Computed values

Within r²SCAN-D4//ωB97X-D3(BJ), gaseous GaMe2(hmds) (name: (bis(trimethylsilyl)amido)dimethylgallium) (remark: this method's mean absolute error is over its lab check's limit) is found to have a vertical ionization energy of 7.75 eV.
Within CCSD(T)//ωB97X-D3(BJ), gaseous LaCl3(CO) (name: carbonyltrichlorolanthanum) (remark: not checked against measurements) is found to have a vertical ionization energy of 11.11 eV, an adiabatic ionization energy of 10.08 eV, a vertical electron affinity of 0.51 eV, an adiabatic electron affinity of 1.70 eV and an anion vertical detachment energy of 2.41 eV.
gaseous Sc(OH)(OEt)2 (name: diethoxo(hydroxo)scandium) was studied in B2GP-PLYP-D3(BJ)//ωB97X-D3(BJ) (remark: not checked against measurements), where its vertical ionization energy equals 9.71 eV, its adiabatic ionization energy equals 8.94 eV, its adiabatic electron affinity equals 0.22 eV and its anion vertical detachment energy equals 0.54 eV.
Within CCSD(T)//ωB97X-D3(BJ), gaseous Si(NCO)4 (name: tetrakis(isocyanato)silane) (remark: not checked against measurements) is found to have a vertical ionization energy of 11.45 eV and an adiabatic ionization energy of 11.00 eV.
gaseous MgCpCl (name: chloro(cyclopentadienyl)magnesium) was studied in PBE0-D3(BJ)//ωB97X-D3(BJ) (remark: not checked against measurements), where its vertical ionization energy equals 9.18 eV, its adiabatic ionization energy equals 8.79 eV, its adiabatic electron affinity equals 0.38 eV and its anion vertical detachment energy equals 1.22 eV.
gaseous SiMe3(hfac) (name: (hexafluoroacetylacetonato)trimethylsilane) was studied in r²SCAN-D4//ωB97X-D3(BJ) (remark: not checked against measurements), where its vertical ionization energy equals 9.38 eV, its adiabatic ionization energy (the cation is in loosely held pieces) equals 8.23 eV, its vertical electron affinity equals 1.06 eV, its adiabatic electron affinity equals 1.75 eV and its anion vertical detachment energy equals 2.16 eV.
gaseous CoF(iPr-amd) (name: (N,N'-diisopropylacetamidinato)fluorocobalt) was studied in B2GP-PLYP-D3(BJ)//ωB97X-D3(BJ) (remark: not checked against measurements; not a one-electron transition, so may not be a spectrum's first strong band), where its vertical ionization energy equals 7.81 eV.
gaseous CoCp(PH3) (name: (cyclopentadienyl)(phosphine)cobalt) was studied in CCSD(T)//ωB97X-D3(BJ) (remark: not checked against measurements), where its vertical ionization energy equals 6.63 eV and its adiabatic ionization energy equals 6.46 eV.
Within CCSD(T)//ωB97X-D3(BJ), gaseous ZrCl4(NCMe) (name: (acetonitrile)tetrachlorozirconium) (remark: not checked against measurements) is found to have a vertical ionization energy of 10.85 eV, an adiabatic ionization energy of 9.76 eV, a vertical electron affinity of 0.62 eV and an anion vertical detachment energy (the anion is rearranged) of 3.27 eV.
Within CCSD(T)//ωB97X-D3(BJ), gaseous CoCl2(SMe2) (name: dichloro(dimethyl sulfide)cobalt) (remark: not checked against measurements) is found to have a vertical ionization energy of 9.24 eV, a vertical electron affinity of 1.67 eV, an adiabatic electron affinity of 1.75 eV and an anion vertical detachment energy of 1.90 eV.
gaseous Co(EtCp)F (name: (ethylcyclopentadienyl)fluorocobalt) was studied in r²SCAN-D4//ωB97X-D3(BJ) (remark: not checked against measurements), where its vertical ionization energy equals 8.07 eV, its vertical electron affinity equals 1.20 eV, its adiabatic electron affinity equals 1.31 eV and its anion vertical detachment energy equals 1.37 eV.
Within CCSD(T)//ωB97X-D3(BJ), gaseous MoCl6 (name: molybdenum hexachloride) (remark: not checked against measurements) is found to have a vertical ionization energy of 10.95 eV.